Computed values

| crystal | symmetry | case | method | IP [eV] |
|---|---|---|---|---|
| Ge2SiO6(110) surface | Ibam | - | r2SCAN | 8.25 |
| Ca2CdO3 | C2/c | (10-1) surface | r2SCAN | 4.31 |
| half-Heusler HfCoSb(110) surface | - | treated as non-magnetic | r2SCAN+rVV10 | 4.18 |
| CaMgS2 | R-3m | (10-14) surface | r2SCAN | 5.28 |